Calculated properties

zinc-blende gallium(III) phosphide (F4̄3m), Pᵢ, charge -1, C2 symmetry, local vibrational mode: the 2nd highest of 4 found about its light atoms; HSE06 at r2SCAN's lattice; harmonic wavenumber (64-site cell, one k-point) 445 cm-1